r²SCAN predicts that monoclinic BeMg₃SeTeS₂ (No. 8) (uniaxial strain ε = -1.6% along [010]) has a frequency of the lowest Γ-point optical mode (negative values denote imaginary frequencies) of 65.45 1/cm, a ⟨ε∞⟩ of 4.583 and an orientationally averaged refractive index in the long-wavelength limit of 2.141.
WC gives HgCu2Bi (Pmmn) an average DOS within approximately ±0.2 eV of the Fermi level of 0.340 states/eV per atom.